First-principles data

Formula, Symmetry, Functional, Result
AlSr3O4F, I4/mcm, DFT-r2SCAN, hole mass (in the ab plane) 2.6 m_e; hole mass (along c) 1.6 m_e
Sn2(SO4)F2·H2O, P2_1/c, r2SCAN+rVV10 shifted to the HSE06 gap, refractive index at long wavelengths 1.82; electronic permittivity 3.30; refractive index at 589 nm 1.86; birefringence at long wavelengths 0.036; birefringence at 589 nm 0.042; Abbe number 28
lithium neptunium telluride Li2NpTe3, C2/m, r2SCAN+rVV10, formation energy -1.11 eV/atom
cesium actinium neptunium selenide Cs2Ac2NpSe6, C2/m, r2SCAN+rVV10, energy above hull 45 meV/atom; cohesive energy 4.70 eV/atom; density 5.50 g/cm³; formation energy with spin-orbit coupling -1.937 eV/atom